Simulation summary

HSE03 gives TiCoNiAl in F-43m a largest spin moment on one atom of 1.618 μB.

HSE predicts that ZnAuNd2Si2 in No. 187 (pressurized to 2 GPa) (remark: doubtful: the run may have ended in a false, metastable or unconverged electronic or spin state) has a largest spin moment on one atom of 3.538 μB.

GGA-PBEsol gives NaLi2MoF6 in R-3 (-1.5% uniaxial strain along [0001]) a largest spin moment on one atom of 1.913 μB, an energy relative to the unstrained cell of 0.599 meV/atom and a uniaxial stress, positive in tension of -1.034 GPa.

LDA predicts that InMn2AgTe4 in No. 121 (+1.5% (001) biaxial strain) has a largest spin moment on one atom of 4.605 μB.

GGA-PBEsol predicts that VCa5O6 in No. 12 (ε_[010] = -2%, uniaxial) (remark: not the ground state) has a largest spin moment on one atom of 2.232 μB, an energy relative to the unstrained cell of 3.202 meV/atom and a uniaxial stress, positive in tension of -4.067 GPa.

HSE gives Sr2MnSnO6 in I4/m (on the lattice of Sr2TiSnO6) a largest spin moment on one atom of 2.794 μB.

PBEsol+SOC gives iron(III) tantalate (FeTaO4) in No. 119 (-3.6% (001) biaxial strain) a largest spin moment on one atom of 3.685 μB and a largest orbital moment on one atom, in size of 0.024 μB. As measured, unstrained FeTaO4 (P42/mnm) has an ordered moment of 2.96 μB (for Fe, 77 K).

r²SCAN gives VInPF6 in P3 a largest spin moment on one atom of 2.299 μB.